Simulation summary

At the r2SCAN meta-GGA level, monoclinic TbTaO4 (C2/c, No. 15) shows a density of states effective mass for electrons of 2.9 m0, a conduction band effective density of states N_c at 300 K of 1.3e+20 cm⁻³, an energy distance from the lowest conduction band to the next of 0.07 eV, a hole mass of 2.2 m0, a density-of-states mass m_d* for holes of 2.7 m0 and a N_v at 300 K of 1.1e+20 cm⁻³.
According to r2SCAN+rVV10, orthorhombic Y4InS2 (Cmcm, No. 63) has an ε′(633 nm) of 2.3 and an Im(ε) at 633 nm of 13.